r2SCAN predicts that NaGeN in P63mc has a net spin moment of 0.00 μ_B/atom. HSEsol predicts that Pb2Lu17Ta5O42 in P1 has a net spin moment of 0.00 μ_B/atom.